{"compound": "V3S5", "space_group": "P1, #1", "method": "r2SCAN+U and PBEsol+U", "remark": "signs depend on the cell's orientation", "piezoelectric strain coefficient (d21) [pC/N]": 0.3, "piezoelectric strain coefficient (d22) [pC/N]": -12.9, "piezoelectric strain coefficient (d23) [pC/N]": 3.7, "piezoelectric strain coefficient (d24) [pC/N]": 4.3, "piezoelectric strain coefficient (d25) [pC/N]": -1.9, "piezoelectric strain coefficient (d26) [pC/N]": -2.0}
{"compound": "HgCdTe2", "space_group": "P-4m2", "method": "r2SCAN+rVV10 and r2SCAN", "remark": "signs depend on the cell's orientation", "piezoelectric strain coefficient (d15) [pC/N]": -4.3, "piezoelectric strain coefficient (d31) [pC/N]": -2.1}
{"compound": "ZnGeN2", "space_group": "I-42d", "method": "DFT (r2SCAN)", "remark": "signs depend on the cell's orientation", "piezoelectric strain coefficient (d14) [pC/N]": 2.7, "piezoelectric strain coefficient (d36) [pC/N]": 2.4}
{"compound": "GaAlTe3", "space_group": "Cc", "method": "r2SCAN+rVV10 and r2SCAN", "remark": "signs depend on the cell's orientation", "piezoelectric strain coefficient (d31) [pC/N]": 0.5, "piezoelectric strain coefficient (d32) [pC/N]": 1.4, "piezoelectric strain coefficient (d33) [pC/N]": 0.1, "piezoelectric strain coefficient (d35) [pC/N]": -0.4}
{"compound": "Ca2La2MgTi3O12", "space_group": "P1, #1", "method": "DFT (r2SCAN)", "remark": "signs depend on the cell's orientation", "piezoelectric strain coefficient (d11) [pC/N]": 4.6, "piezoelectric strain coefficient (d12) [pC/N]": 18.2, "piezoelectric strain coefficient (d13) [pC/N]": -3.1, "piezoelectric strain coefficient (d14) [pC/N]": 13.5, "piezoelectric strain coefficient (d15) [pC/N]": -3.3, "piezoelectric strain coefficient (d16) [pC/N]": 6.3}
{"compound": "ZnMnIn2O6", "space_group": "R3, #146", "method": "r2SCAN+U and HSE06", "remark": "signs depend on the cell's orientation", "piezoelectric strain coefficient (d11) [pC/N]": 3.5, "piezoelectric strain coefficient (d14) [pC/N]": -4.1, "piezoelectric strain coefficient (d15) [pC/N]": 12.1, "piezoelectric strain coefficient (d22) [pC/N]": 2.7, "piezoelectric strain coefficient (d31) [pC/N]": 0.1, "piezoelectric strain coefficient (d33) [pC/N]": 10.3}
{"compound": "Cu2ZnSiTe2S2", "space_group": "C2, #5", "method": "DFT (r2SCAN)", "remark": "signs depend on the cell's orientation", "piezoelectric strain coefficient (d14) [pC/N]": 1.3, "piezoelectric strain coefficient (d16) [pC/N]": 0.3, "piezoelectric strain coefficient (d21) [pC/N]": 0.5, "piezoelectric strain coefficient (d22) [pC/N]": 0.4, "piezoelectric strain coefficient (d23) [pC/N]": -0.1, "piezoelectric strain coefficient (d25) [pC/N]": 1.5}
{"compound": "stannite-type CuZn2InS4", "method": "DFT (r2SCAN)", "remark": "signs depend on the cell's orientation", "piezoelectric strain coefficient (d14) [pC/N]": 3.4, "piezoelectric strain coefficient (d36) [pC/N]": 5.3}
{"compound": "CsVO(PO4)", "space_group": "P212121", "method": "r2SCAN+U and HSE06", "remark": "signs depend on the cell's orientation", "piezoelectric strain coefficient (d14) [pC/N]": -4.0, "piezoelectric strain coefficient (d25) [pC/N]": -3.5, "piezoelectric strain coefficient (d36) [pC/N]": -2.3}
{"compound": "MgAl10O16", "space_group": "R3m, #160", "method": "DFT (r2SCAN)", "remark": "signs depend on the cell's orientation", "piezoelectric strain coefficient (d15) [pC/N]": 1.1, "piezoelectric strain coefficient (d22) [pC/N]": 0.6, "piezoelectric strain coefficient (d31) [pC/N]": 0.3, "piezoelectric strain coefficient (d33) [pC/N]": -0.6}
{"compound": "Ga2AlN3", "space_group": "Imm2, #44", "method": "DFT (r2SCAN)", "remark": "signs depend on the cell's orientation", "piezoelectric strain coefficient (d15) [pC/N]": 2.3, "piezoelectric strain coefficient (d24) [pC/N]": -2.4, "piezoelectric strain coefficient (d31) [pC/N]": 1.3, "piezoelectric strain coefficient (d32) [pC/N]": -1.2, "piezoelectric strain coefficient (d33) [pC/N]": -0.1}
{"compound": "K2Zn4Mn2Si4O15", "space_group": "Imm2, #44", "method": "r2SCAN+U and HSE06", "remark": "signs depend on the cell's orientation", "piezoelectric strain coefficient (d15) [pC/N]": 0.2, "piezoelectric strain coefficient (d24) [pC/N]": 1.0, "piezoelectric strain coefficient (d31) [pC/N]": 1.3, "piezoelectric strain coefficient (d32) [pC/N]": 0.4, "piezoelectric strain coefficient (d33) [pC/N]": -0.8}